- LiMg4Sb2As (R-3m): DFT-r2SCAN magnetic moment 0.0 μB per atom
- CaHgO2 (R-3m): DFT-HSE06 magnetic moment 0.0 μB per atom
- CoNiBeSi (R-3m): DFT-r2SCAN magnetic moment 0.3 μB per atom
- LiMgN (R-3m): r2SCAN+rVV10 magnetic moment 0.0 μB per atom
- Sm2CoAlO6 (R-3): r2SCAN+U (remark: 4f moments left out) magnetic moment 0.0 μB per atom
- Cs2LiPdI5 (P4/mmm): r2SCAN+rVV10 magnetic moment 0.0 μB per atom
- PbBiAsTe (P4/mmm): r2SCAN+rVV10 magnetic moment 0.0 μB per atom
- Sc3ZrMo4C8 (P-3m1): DFT-PBEsol magnetic moment 0.0 μB per atom
- Sc2TcSi (Fm-3m): DFT-r2SCAN magnetic moment 0.0 μB per atom
- FeGeSe2 (Pc): DFT-r2SCAN magnetic moment 0.0 μB per atom
- LuCoC (P4_2/mmc): r2SCAN+rVV10 magnetic moment 0.1 μB per atom
- TaPdSi (Pnma): DFT-r2SCAN magnetic moment 0.0 μB per atom
- Cs2ZnTiSe4 (C222): r2SCAN+rVV10 magnetic moment 0.0 μB per atom
- V2BeC2 (R-3m): DFT-r2SCAN magnetic moment 0.0 μB per atom
- CaScTaN3 (P3m1): r2SCAN+rVV10 magnetic moment 0.0 μB per atom
- ZnBeTe2 (R3m): r2SCAN+rVV10 magnetic moment 0.0 μB per atom